Crystal	Symmetry	Functional	Result
La4Ir3	R-3m	DFT (r2SCAN)	maximum ρλ over the transport axes 31.6 ×10⁻¹⁶ Ω m²
Sn$_{2}$Ni$_{8}$Ge	No. 71	DFT (r2SCAN)	maximum ρλ over the transport axes 17.2 ×10⁻¹⁶ Ω m²
Co$_{3}$Cr$_{4}$Zr$_{2}$C$_{3}$	No. 15	DFT (r2SCAN)	maximum ρλ over the transport axes 43.3 ×10⁻¹⁶ Ω m²; current spin polarization -13 %
Sr2CuAu3As4	P-4m2	DFT (r2SCAN)	maximum ρλ over the transport axes 44.3 ×10⁻¹⁶ Ω m²
In$_{3}$Mg$_{2}$Ca	No. 194	DFT (r2SCAN)	maximum ρλ over the transport axes 24.5 ×10⁻¹⁶ Ω m²
ScYSr$_{2}$Se$_{4}$	No. 10	r²SCAN+rVV10	maximum ρλ over the transport axes 26.8 ×10⁻¹⁶ Ω m²
SrPd	Pnma	DFT (r2SCAN)	maximum ρλ over the transport axes 159 ×10⁻¹⁶ Ω m²
Zn$_{2}$Pt$_{2}$RhMgY$_{3}$	No. 38	DFT (r2SCAN)	maximum ρλ over the transport axes 28.5 ×10⁻¹⁶ Ω m²
CuCa$_{2}$	No. 12	DFT (r2SCAN)	maximum ρλ over the transport axes 25.0 ×10⁻¹⁶ Ω m²
Zr4NiGa	I422	DFT (r2SCAN)	maximum ρλ over the transport axes 19.2 ×10⁻¹⁶ Ω m²
Zn$_{2}$TcZr$_{3}$	No. 123	DFT (r2SCAN)	maximum ρλ over the transport axes 36.1 ×10⁻¹⁶ Ω m²
In$_{2}$Mg$_{5}$Ca	No. 71	DFT (r2SCAN)	maximum ρλ over the transport axes 27.0 ×10⁻¹⁶ Ω m²